compound & method & remark & bond dissociation energy at 0 K [eV] \\
\hline
gas-phase dissociation TiCpBr2 → TiBr2 + Cp & ωB97M-V//ωB97X-D3(BJ) & not checked against measurements & 3.91 \\